Computed values

vdW-DF-cx gives LaOsI [P-3m1] a volume of 31 A^3/atom.

DFT-r2SCAN gives hexagonal Li2Ba [P63/mmc] a volume of 35 A^3/atom.

DFT-PBE gives orthorhombic YCoSn [Pnma] a volume of 20 A^3/atom.

DFT-r2SCAN predicts that triclinic LiH5TeO6 [P1] has a volume of 8 A^3/atom.